{"formula": "InGa2AlP4", "sg": "No. 115", "case": "+1.5% [001] uniaxial strain", "xc": "PET-OMat-S (machine-learned potential)", "energy relative to the unstrained cell [meV/atom]": 1.255, "uniaxial stress, positive in tension [GPa]": 1.225}
{"formula": "LiGaSiO4", "sg": "No. 12", "case": "at p = 12 GPa", "xc": "DFT-PBEsol", "remark": "without LO-TO splitting", "top optical phonon [cm-1]": 1028}
{"formula": "Sr2HfNbO6", "sg": "I4/m", "xc": "SevenNet-l3i5 (machine-learned potential)", "lowest optical phonon at the zone centre (negative if imaginary) [cm⁻¹]": -58.54}
{"formula": "TiSiC2", "sg": "No. 186", "xc": "PBE+SOC", "volume [Å³/atom]": 11.8}
{"formula": "B2 TaRu", "sg": "No. 221", "xc": "optB88-vdW", "remark": "doubtful: the cell is unstable against strain in DFT", "elastic constant C11 [GPa]": 137.6, "elastic constant C12 [GPa]": 311.1, "elastic constant C44 [GPa]": 78.04}
{"formula": "CdPd6Au", "sg": "No. 123", "xc": "rVV10", "remark": "doubtful: it includes the strain energy of another functional's geometry", "energy of formation [eV/atom]": -0.10}
{"formula": "AuIn2", "sg": "Fm-3m", "xc": "DFT (LDA)", "bulk modulus [GPa]": 87}
{"formula": "Ti6BSi2", "sg": "P-62m", "xc": "DFT-r2SCAN", "energy of formation [eV/atom]": -0.71}
{"formula": "InAlS3", "sg": "R-3", "xc": "DFT-r2SCAN", "energy of formation [eV/atom]": -0.97}
{"formula": "NbW2Ge3Si3", "sg": "No. 107", "case": "under biaxial strain of +2% in the (100) plane, other dimensions fixed", "xc": "PET-OMAD-S (machine-learned potential)", "energy relative to the unstrained cell [meV/atom]": 15.26, "mean in-plane stress, positive in tension [GPa]": 8.077}
{"formula": "AgLiCuS2", "sg": "I-4m2", "case": "at 4 GPa", "xc": "DFT-PBEsol", "density of states within about 0.2 eV of the Fermi level [states/eV per atom]": 0.532}
{"formula": "BiSeS", "sg": "No. 12", "xc": "PBE+D3(BJ)", "hole mass (harmonic mean over directions) [m_e]": 0.469}
{"formula": "Pb2Cd2SSe3", "sg": "No. 6", "xc": "PBE+SOC", "remark": "doubtful: it includes the strain energy of another functional's geometry", "energy of formation [eV/atom]": -0.48}
{"formula": "Ba2Si3Ge", "sg": "No. 44", "case": "[010] axis strained by +3%, remaining dimensions unchanged", "xc": "PET-OMat-S (machine-learned potential)", "energy relative to the unstrained cell [meV/atom]": 4.576, "uniaxial stress, positive in tension [GPa]": 1.805}
{"formula": "MgBeO2", "sg": "No. 156", "xc": "DFT (LDA)", "bulk modulus [GPa]": 156}
{"formula": "Nb4VC5", "sg": "No. 166", "case": "+1% (11-20) biaxial strain", "xc": "BLYP", "density of states within about 0.2 eV of the Fermi level [states/eV per atom]": 0.443}
{"formula": "fluorite-type PbF2", "case": "+1.5% [110]/[001] shear strain", "xc": "GW (G0W0 from PBE)", "computed band gap [eV]": 6.17, "measured": "unstrained PbF2 (cubic, Fm-3m): band gap = 5.0 eV"}
{"formula": "IrAl3", "sg": "No. 166", "case": "-1.6% [1-100] uniaxial strain", "xc": "DFT-r2SCAN", "density of states within about 0.2 eV of the Fermi level [states/eV per atom]": 0.360, "energy relative to the unstrained cell [meV/atom]": 2.572, "uniaxial stress, positive in tension [GPa]": -3.494}
{"formula": "MnFeNi6", "sg": "No. 123", "xc": "DFT (LDA)", "net moment [μB/atom]": 1.12}
{"formula": "In3AlP4", "sg": "No. 6", "case": "using the In3AlAs4 cell parameters", "xc": "rev-vdW-DF2", "mean electron mass [m_e]": 0.04}
{"formula": "double perovskite Ba2CdWO6", "sg": "Fm-3m", "xc": "PW91", "computed band gap [eV]": 3.08}
{"formula": "Pt4Ge3Si3", "sg": "P-6m2", "case": "+1% uniaxial strain along [11-20]", "xc": "DFT-r2SCAN", "volume [Å³/atom]": 16.9}
{"formula": "zinc-blende AlN", "case": "-2% (111) biaxial strain", "xc": "PW91", "mean electron mass [m_e]": 0.37}
{"formula": "CdZnO2", "sg": "No. 156", "xc": "DFT-PBE", "lowest optical phonon at the zone centre (negative if imaginary) [cm⁻¹]": 66.72}